First-principles data

[EDIP (force field)] 2H-silicon carbide, strained +3.38% in shear between [0001] and [1-100]: strain energy = 5.227 meV per atom, shearing stress = 4.733 GPa
[MACE-MPA-0 (machine-learned potential)] scandium indium oxide Sc3InO6 (space group R3), uniaxial strain ∥ [0001]: -2.4%: strain energy = 4.319 meV per atom, uniaxial stress (+ tensile, − compressive) = -4.598 GPa
[MACE-MPA-0 (machine-learned potential)] Co2NiPt2CuAl6 (space group Pmm2), uniaxial strain ∥ [001]: +1.6%: strain energy = 1.048 meV per atom, uniaxial stress (+ tensile, − compressive) = 1.711 GPa
[PET-OMat-S (machine-learned potential)] GeSiO4 (space group Cmmm), +1% biaxial strain in the (001) plane: strain energy = 2.003 meV per atom, mean in-plane stress σ_∥ (positive = tensile) = 3.509 GPa